DFT results

Formula  Symmetry  Functional  B_0 [GPa]
ScTi2B6  P6/mmm  PBEsol  242
Ti3Cu2Al  P4/mmm  PBEsol  134